Simulation summary

Q: What does r²SCAN give for platinum [Fm-3m, no. 225] (in shear on (110) along [001], other stresses relaxed) (remark: a lower, probably false magnetic state was set aside; past the first instability in r2SCAN)?
A: The strain normal to the plane (at 17.5% shear strain) is -3.5 %.

Task: estimate the r²SCAN result for silicon carbide [P63mc, no. 186] (4H polytype, in shear on (11-22) along [11-2-3], other stresses relaxed).
Answer: strain normal to the plane (at 1.4% shear strain) -0.1 %, strain normal to the plane (at 3.5% shear strain) -0.2 %, strain normal to the plane (at 7% shear strain) -0.4 %, strain normal to the plane (at 10.5% shear strain) -0.5 %, strain normal to the plane (at 14% shear strain) -0.4 % and strain normal to the plane (at 17.5% shear strain) -0.3 %

Task: estimate the r²SCAN result for lithium niobate [R3c, no. 161] (LiNbO3-type structure, in biaxial tension in (10-10), equal strains in the plane, free along its normal).
Answer: strain normal to the plane (at 0.8% biaxial strain) -0.5 %, strain normal to the plane (at 2% biaxial strain) -1.2 %, strain normal to the plane (at 4% biaxial strain) -2.1 %, strain normal to the plane (at 5% biaxial strain) -2.4 %, strain normal to the plane (at 6% biaxial strain) -2.7 % and strain normal to the plane (at 6.4% biaxial strain) -2.8 %

Task: estimate the r²SCAN result for ruthenium aluminide [Pm-3m, no. 221] (in shear on (112) along [-1-11], other stresses relaxed).
Answer: strain normal to the plane (at 1.4% shear strain) 0.1 %, strain normal to the plane (at 3.5% shear strain) 0.4 %, strain normal to the plane (at 7% shear strain) 0.8 %, strain normal to the plane (at 10.5% shear strain) 1.3 %, strain normal to the plane (at 14% shear strain) 1.9 % and strain normal to the plane (at 17.5% shear strain) 2.5 %